We ran r2SCAN meta-GGA on cubic Ga1 Ir1 Ru1 Zr1 in F-43m, #216 (for T = 600 K) and found that its lattice component of thermal conductivity (κl) is 5.4 W/m-K, its lattice thermal conductivity without isotope scattering is 5.5 W/m-K, its phonon thermal conductivity for a grain size of 100 nm is 4.3 W/m-K, its thermal diffusivity α (lattice only) is 2.1 mm²/s, its volumetric heat capacity at constant volume is 2.63 MJ/(m³ K) and its heat-capacity-weighted mean anharmonic linewidth relative to frequency (%) is 1.1. When Sc2Te in Pnma (at 300 K) is calculated with r2SCAN meta-GGA (remark: metallic, and in good metals electrons carry most of the heat; the lattice part leaves out scattering by electrons, so may be too high), the lattice component of thermal conductivity (κl) is 2.1 W/m-K, the lattice thermal conductivity without isotope scattering is 2.2 W/m-K, the phonon thermal conductivity for a grain size of 100 nm is 1.5 W/m-K, the thermal diffusivity α (lattice only) is 1.3 mm²/s, the volumetric heat capacity at constant volume is 1.66 MJ/(m³ K) and the heat-capacity-weighted mean anharmonic linewidth relative to frequency (%) is 1.4.